{"compound": "MgBe2As2", "space_group": "P-3m1", "method": "r²SCAN", "magnetic moment [μB per atom]": 0.0}
{"compound": "Ba2LaNbO6", "space_group": "C2/m", "method": "r2SCAN+rVV10", "volumetric mass density [g cm⁻³]": 6.24, "decomposition energy ΔE_d (compound minus competing phases) [meV atom⁻¹]": -20, "E_coh per atom [eV/atom]": 6.61}
{"compound": "barium uranate", "space_group": "Pbcm", "method": "r²SCAN", "energy to create one oxygen vacancy on a crystal facet [eV]": 3.22}
{"compound": "TlNd3Te2", "space_group": "C2/m", "system": "elements: metals", "method": "r²SCAN", "formation energy E_f of the most favorable swap defect between two different elements [eV]": 0.16}
{"compound": "CeTi4N6", "space_group": "Cmcm", "system": "neutral vacancy on the N sublattice (V_N), N-rich", "method": "r²SCAN", "E_form [eV]": 2.4}
{"compound": "strontium aluminate", "space_group": "P2_1", "method": "r²SCAN", "electronic contribution to the dielectric constant": 2.75, "wavenumber of the lowest optical phonon at the Γ point [cm-1]": 71, "highest optical phonon frequency for q → 0 including the nonanalytic term [cm-1]": 938}
{"compound": "ScInS3", "space_group": "I4_1/amd", "method": "r2SCAN+rVV10", "shear elastic modulus [GPa]": 24, "Young's modulus [GPa]": 64}
{"compound": "Cr(SO4)F", "space_group": "C2/c", "method": "r2SCAN+U", "shear elastic modulus [GPa]": 53, "Young's modulus [GPa]": 128}
{"compound": "In2Se2S", "space_group": "I4_1md", "system": "(110) facet", "method": "the study of adsorption in HSE06 (starting from r2SCAN+rVV10's structures)", "energy of adsorption of CO from the Heyd–Scuseria–Ernzerhof (HSE06) functional [eV]": -0.17}
{"compound": "ZnHfN2", "space_group": "P3m1", "method": "r2SCAN+rVV10", "electron band mass [m_0]": 1.05}
{"compound": "ScFePd6", "space_group": "Fm-3m", "method": "r²SCAN", "site magnetic moment (max.) [μB]": 3.63, "μ_0M [T]": 0.41, "spin polarization ratio at the Fermi energy (absolute value) [%]": 21, "energy of the lowest non-ferromagnetic order relative to the ferromagnetic state [meV per magnetic atom]": 13}
{"compound": "Th2NiP2", "space_group": "P6_3/mmc", "system": "(10-13) facet, no spin", "method": "r²SCAN", "specific surface energy [J/m2]": 1.5}
{"compound": "η-manganese(II) nitride", "method": "r2SCAN+U", "calculated VBM–CBM gap [eV]": 0.0}
{"compound": "Bi2GeS4", "space_group": "R3m", "method": "r2SCAN+D4", "magnetic moment [μB per atom]": 0.0}
{"compound": "UCu5Al7", "space_group": "Imm2", "method": "r²SCAN", "magnetic moment [μB per atom]": 0.0}
{"compound": "UN2", "space_group": "Fm-3m", "method": "r2SCAN+rVV10", "magnetic moment [μB per atom]": 0.0}